Calculated properties

Q: What does WC give for red lead [Pbam]?
A: The theoretical electronic band gap is 1.02 eV.
Experimentally, Pb3O4 (red lead, P42/mbc) has a band gap of 2.14 eV.